compound	space group	theory	result
barium magnesium tantalate	P-3m1, no. 164	r2SCAN	in-plane (ab) electron effective mass 0.82 m₀; me*[001] 1.2 m₀
Ge2I6Pb	R-3m, no. 166	r2SCAN+rVV10	iodine 5p occupation number per atom 5.2; occupied I 5p band center relative to the valence band maximum -1.89 eV